Ba2Sr2PbGeS8 [Pm, No. 6] | PET-OMat-S (machine-learned potential) (remark: doubtful: the cell and its end members may not have kept one structure) | mixing energy relative to BaSrGeS4 and BaSrPbS4 in the P21/m structure 9.503 meV/atom